ScHf4NbSi4 (P4/m), (210) surface / r²SCAN / surface energy γ: 2.12 J/m^2
Pt6MnZr (P4/mmm, tetragonal), (112) slab / r²SCAN / surface energy γ: 1.92 J/m^2
CuNaS2 (Cccm, orthorhombic), (110) slab / r²SCAN / surface energy γ: 0.13 J/m^2
Mg3Se2S (Cc, monoclinic), (33-1) slab / r²SCAN+rVV10 / surface energy γ: 0.68 J/m^2
Cu2Sr2O5 (Pna21, orthorhombic), (110) slab / r²SCAN+U+rVV10 / surface energy γ: 0.89 J/m^2
V3Ca5O12 (Pnma, orthorhombic), (011) slab / r²SCAN / surface energy γ: 0.67 J/m^2
Cs2Se (Pnma), (100) surface / r²SCAN / surface energy γ: 0.21 J/m^2
Al2ZnMo (I-4m2, tetragonal), (110) slab / r²SCAN / surface energy γ: 2.16 J/m^2
In7Te (Fm-3m), (100) surface / r²SCAN+rVV10 / surface energy γ: 0.47 J/m^2
TaNiTe2 (Pmna), (010) surface, no spin / r²SCAN+rVV10 / surface energy γ: 0.20 J/m^2
BeFe2 (I4/mcm, tetragonal), (312) slab / r²SCAN / surface energy γ: 2.64 J/m^2
tetrataenite (NiFe), (001) slab / r²SCAN / surface energy γ: 2.64 J/m^2
ullmannite-type IrBiS, (100) slab / r²SCAN / surface energy γ: 0.99 J/m^2
Cd3SiO5 (P-43m, cubic), (110) slab / r²SCAN / surface energy γ: 0.94 J/m^2
Th2LaSi6 (P6/mmm, hexagonal), (21-30) slab / r²SCAN / surface energy γ: 0.94 J/m^2
MoNb2Hf (Immm, orthorhombic), (101) slab / r²SCAN / surface energy γ: 2.43 J/m^2
CuZr2GeSi3 (Cmcm, orthorhombic), (171) slab / r²SCAN / surface energy γ: 1.69 J/m^2
KFe2Al3Si2O12H2 (P1, triclinic), (001) slab / r²SCAN (remark: may be polar) / surface energy γ: 0.66 J/m^2
NiFe4 (I4/m, tetragonal), (312) slab / r²SCAN / surface energy γ: 2.57 J/m^2
Pd2Ti2La (C2/m, monoclinic), (40-1) slab / r²SCAN / surface energy γ: 1.19 J/m^2
Bi3AgHf5 (P63/mcm, hexagonal), (11-20) slab / r²SCAN (remark: perhaps lowered by a distortion) / surface energy γ: 1.10 J/m^2
Al2SiS (I-42d, tetragonal), (101) slab / r²SCAN+rVV10 / surface energy γ: 1.03 J/m^2
delta′-SrSiO3 (P21/c, monoclinic), (10-2) slab / r²SCAN / surface energy γ: 0.88 J/m^2
murdochite-type MnNi6O8, (100) slab / r²SCAN / surface energy γ: 1.17 J/m^2
AgY3 (Pnma, orthorhombic), (230) slab / r²SCAN / surface energy γ: 1.13 J/m^2
Fe2NdGe2 (I4/mmm, tetragonal), (001) slab / r²SCAN / surface energy γ: 1.50 J/m^2
AgHg2GaSe4 (I-42m), (001) surface / r²SCAN / surface energy γ: 0.14 J/m^2
SiClF3 (Cmc21, orthorhombic), (041) slab / r²SCAN+rVV10 / surface energy γ: 0.11 J/m^2
InRbBr2 (R-3m, rhombohedral), (10-17) slab / r²SCAN+rVV10 (remark: perhaps lowered by a distortion) / surface energy γ: 0.14 J/m^2
alacranite (As8S9) (P2/c), (120) surface / r²SCAN+rVV10 / surface energy γ: 0.21 J/m^2
IrTiSi (Pnma, orthorhombic), (111) slab / r²SCAN / surface energy γ: 2.39 J/m^2
monoclinic Cu2GeS3, (110) slab / r²SCAN+rVV10 / surface energy γ: 0.61 J/m^2